First-principles data

According to r²SCAN+U, CrFe2NaOF8 (Pnma, no. 62) has a ρ of 3.67 g/cm^3 and an E_compound − E_competing phases of 50 meV/atom. At the r²SCAN+rVV10 level, Mn2HfTe4 (P2/m) shows a ρ of 7.03 g/cm^3, an E_compound − E_competing phases of 46 meV/atom and an energy of cohesion of 4.07 eV/atom.